Calculated properties

Q: What does ωB97M-V//r2SCAN+rVV10 give for the reaction SiMe2(NMe2)2 → SiMe2(NMe2)* + NMe2* (dissociative adsorption) on bare α-Al₂O₃ surface with (0001) orientation (1.37 nm² surface cell) (remark: r2SCAN+rVV10 missed its lab check on barriers)?
A: The activation barrier (from the adsorbed state) is 0.47 eV, the transition-state energy (relative to the separated reactants) is -2.13 eV and the reverse barrier is 0.61 eV.

Q: What does HSE give for a +2 charged peroxide defect (self-trapped holes) in amorphous InGaZnO₄ (on atoms within a few Å of an O site at the top of the valence band, originally bonded to Zn at 1.95 Å, Ga at 1.95 Å, Zn at 2.00 Å, In at 2.17 Å, Fermi level at the conduction band minimum, against the perfect film) (remark: a learned potential made the glass; not checked against measurements, and a related check on crystals missed; one site in one model)?
A: The formation energy (charge +2) is 3.70 eV.